formula, space group, theory, mean atomic volume [Å3/atom]
Sc2Ta3Ge4, Pnma, r2SCAN meta-GGA, 17.4